First-principles data

rutile SnO₂ (P4₂/mnm), F_O center, doped with 6.25% fluorine and biaxially strained by +3% in the (001) plane by DFT (PBE) => lattice constant a 4.965 Å, lattice constant c 3.242 Å, mean distance from the doped site to its 3 nearest neighbours 2.273 Å, change in volume per atom 1.683 %
tetragonal BaPbTi₂O₆ (I4mm) by DFT (PBE) => lattice constant a 5.503 Å, lattice constant c 9.284 Å
monoclinic Mo₄S₃Se₂Te₃ (Pm) by PBE+D3(BJ) => lattice constant a 5.689 Å, lattice constant b 3.313 Å, lattice constant c 13.10 Å, density 6.874 g/cm³, mean distance to the nearest neighbour 2.495 Å, β of the conventional cell 92.53 °
triclinic SrCaZn₄P₄ (P1̄), Ag_Zn center (site 2 of 2), 1 out of 12 by r2SCAN meta-GGA => lattice constant a 4.059 Å, lattice constant b 7.017 Å, lattice constant c 8.090 Å, mean distance from the doped site to its 4 nearest neighbours 2.542 Å, change in volume per atom 0.629 %